Simulation summary

r2SCAN on a learned potential's paths run on CrB-type ScSi (Cmcm, #63), silicon diffusion via vacancies, path: the easiest finished: migration energy ΔEm = 0.68 eV